CoMn3, (0001) thin film, about 8 Å thick, with iridium in place of the outermost cobalt by r2SCAN meta-GGA => WF 5.27 eV